Calculated properties

When a Pd substitutional on Co (Pd_Co) in YCo2Ge2 (I4/mmm) (1 out of 10) is calculated with PBEsol, the lattice constant a is 3.926 Å, the lattice constant c is 10.06 Å, the mean distance from the doped site to its 4 nearest neighbours is 2.432 Å and the change in volume per atom is 1.610 %.
When SnBeS2 (Cm) is calculated with PBE+D3(BJ), the lattice constant a is 10.35 Å, the lattice constant b is 3.576 Å, the lattice constant c is 4.524 Å, the density is 4.047 g/cm³, the mean distance to the nearest neighbour is 2.198 Å and the β of the conventional cell is 110.0 °.
When a Se substitutional on As (Se_As) (next to 3 Ga and 1 In) in ordered In0.75Ga0.25P0.5As0.5 (R3m) (1 out of 8) is calculated with r2SCAN, the lattice constant a is 4.195 Å, the mean distance from the doped site to its 4 nearest neighbours is 2.662 Å and the change in volume per atom is 1.271 %.
Experiment gives HfO2 (tetragonal, P42/nmc) a density of 10010 kg/m³. When t-hafnia is calculated with PBE, the lattice constant a is 3.604 Å, the lattice constant c is 5.264 Å, the density is 10.22 g/cm³, the mean distance to the nearest neighbour is 2.069 Å and the mean distance from Hf to its 4 nearest neighbours is 2.069 Å.
Experiment gives Ni2B (I4/mcm) a = 4.99, c = 4.245 Å (CuAl2 type (C16), X-ray diffraction) and a density of 7.9 g/cm³ (CuAl2 type). We ran PBEsol on dinickel boride (I4/mcm) and found that its lattice constant a is 4.920 Å, its lattice constant c is 4.208 Å, its density is 8.358 g/cm³, its mean distance to the nearest neighbour is 2.108 Å and its shortest distance between two atoms is 2.104 Å.
We ran r2SCAN on Pt3Ni4Ge3Si (P3m1) and found that its lattice constant a is 3.900 Å.
When a Fe substitutional on Ni (Fe_Ni) in NiSb3 (Im-3) (25% Fe substitution) is calculated with PBE, the lattice constant a is 9.208 Å, the mean distance from the doped site to its 6 nearest neighbours is 2.539 Å and the change in volume per atom is -1.510 %.
As measured, GaSe (P-6m2) has a = 3.75, c = 15.9 Å (ε). We ran PBE+D3(BJ) on 2H ε-gallium selenide and found that its lattice constant a is 3.773 Å and its lattice constant c is 15.87 Å.
We ran PBEsol on a Mn substitutional on Ni (Mn_Ni) (next to 4 Ge, 4 Pd and 2 Si) in ordered PdNiSi0.5Ge1.5 (Pm) (ε_biaxial = +3%, strain plane (001) in the ordered-cell basis, Mn doping level 12.5%) and found that its lattice constant a is 5.649 Å, its lattice constant b is 3.590 Å, its lattice constant c is 5.770 Å, its mean distance from the doped site to its 10 nearest neighbours is 2.640 Å and its change in volume per atom is 0.395 %.
We ran PBE on O substituting for N in MoN (P63/mmc) (1 in 16) and found that its lattice constant a is 2.862 Å, its lattice constant c is 11.44 Å, its mean distance from the doped site to its 6 nearest neighbours is 2.241 Å and its change in volume per atom is 0.421 %.
When P substituting for Se (next to 3 Hg and 1 Zn) in HgZn5Se2Te4 (P3m1) (1 in 6) is calculated with PBEsol, the lattice constant a is 4.220 Å, the lattice constant c is 20.92 Å, the mean distance from the doped site to its 4 nearest neighbours is 2.408 Å and the change in volume per atom is -1.009 %.
We ran PBE+D3(BJ) on an I substitutional on Te (I_Te) in InNbSe2Te2 (P2/m) (12.5% I substitution) and found that its lattice constant a is 6.178 Å, its lattice constant b is 3.773 Å, its lattice constant c is 6.910 Å, its mean distance from the doped site to its 3 nearest neighbours is 3.049 Å and its change in volume per atom is 2.618 %.
We ran PBEsol on a Nb substitutional on Zr (Nb_Zr) in polar orthorhombic zirconium dioxide (1 out of 8) and found that its lattice constant a is 5.241 Å, its lattice constant b is 5.033 Å, its lattice constant c is 5.063 Å, its mean distance from the doped site to its 7 nearest neighbours is 2.108 Å and its change in volume per atom is -0.928 %.
We ran PBE+D3(BJ) on ordered In0.5Ga0.5Se0.75Te0.25 (P3m1) and found that its lattice constant a is 3.972 Å and its lattice constant c is 16.64 Å.
When a Cd substitutional on Ag (Cd_Ag) in Pt3Ag2 (C2/m) (25% Cd substitution) is calculated with r2SCAN, the lattice constant a is 8.781 Å, the lattice constant b is 4.040 Å, the lattice constant c is 6.249 Å, the mean distance from the doped site to its 12 nearest neighbours is 2.853 Å and the change in volume per atom is 1.134 %.
When an As substitutional on Se (As_Se) in MoSeTe (P-3m1) (1 out of 8) is calculated with rev-vdW-DF2, the lattice constant a is 3.429 Å, the lattice constant c is 13.38 Å, the mean distance from the doped site to its 3 nearest neighbours is 2.537 Å and the change in volume per atom is -0.752 %.
In experiments on NiAl (Pm-3m), a = 2.887 Å (B2 (CsCl type), stoichiometric) and the density is 5.86 g/cm³. We ran PBEsol on B2 nickel monoaluminide (Pm-3m) and found that its lattice constant a is 2.862 Å, its density is 6.069 g/cm³, its mean distance to the nearest neighbour is 2.479 Å and its mean distance from Ni to its 8 nearest neighbours is 2.479 Å.
We ran r2SCAN on a Ga substitutional on Mg (Ga_Mg) (site 2 of 2) in ordered Mg0.5Zn0.5O (C2/m) (1 out of 6) and found that its lattice constant a is 15.69 Å, its lattice constant b is 3.021 Å, its lattice constant c is 5.235 Å, its mean distance from the doped site to its 6 nearest neighbours is 2.086 Å and its change in volume per atom is 2.501 %.
We ran LDA on a Zr substitutional on Al (Zr_Al) (4-fold site) in theta-aluminum oxide (C2/m) (1 out of 12) and found that its lattice constant a is 11.64 Å, its lattice constant b is 2.902 Å, its lattice constant c is 5.814 Å, its mean distance from the doped site to its 4 nearest neighbours is 2.026 Å and its change in volume per atom is 2.871 %.
We ran PBE+D3(BJ) on a Bi substitutional on Sn (Bi_Sn) in ZrSnS3Se (P3m1) (1 out of 4) and found that its lattice constant a is 3.706 Å, its lattice constant c is 11.78 Å, its mean distance from the doped site to its 6 nearest neighbours is 2.715 Å and its change in volume per atom is 1.412 %.
We ran LDA on In3P2As (P3m1) and found that its lattice constant a is 4.161 Å and its lattice constant c is 20.54 Å.
When GaAl3B2N6 (Cm) is calculated with PBEsol, the lattice constant a is 10.88 Å, the lattice constant b is 2.929 Å and the lattice constant c is 6.978 Å.
When a thin film exposing the (100) face of nickel diantimonide (slab thickness of about 10 Å) is calculated with PBE, the lattice constant a is 3.896 Å, the lattice constant b is 6.369 Å, the mean distance to the nearest neighbour is 2.502 Å and the height between the outermost atoms is 9.972 Å.
When NbWSe2S2 (P3m1) is calculated with PBE+D3(BJ), the lattice constant a is 3.287 Å and the lattice constant c is 12.34 Å.